DFT results

Cu₂SO₄, freestanding sheet by DFT-PBE => ionisation energy 5.48 eV
SrAl2HfO6 (R32) by DFT-PBE => formation energy per atom -3.14 eV/atom
rhombohedral BaTiO₃ by DFT-PBEsol => C33 253.5 GPa, C44 45.56 GPa, polycrystalline Poisson's ratio ν (Hill average) 0.291, aggregate compressional wave velocity V_P 5.814 km s⁻¹, aggregate shear-wave velocity V_S 3.158 km s⁻¹, Θ_D (elastic) 448.6 K; vs observed: BaTiO3 (P4mm): Poisson's ratio 0.34 (296 K), longitudinal speed of sound 5.3 km/s (piezoelectric transducer material), transverse speed of sound 3.16 km/s (ceramic, poled, 90° cut to poling axis)
Pb5C3Ge2 (P3m1) by DFT-PBEsol => cell volume per atom 22.6 Å^3/atom